Calculated properties

| Compound | Theory | Interfacial energy per unit area (γ_int) [J/m2] |
|---|---|---|
| Si(100) covered by NiSi | r²SCAN | 1.37 |
| ScB2 on diamond(110) | r²SCAN | 4.33 |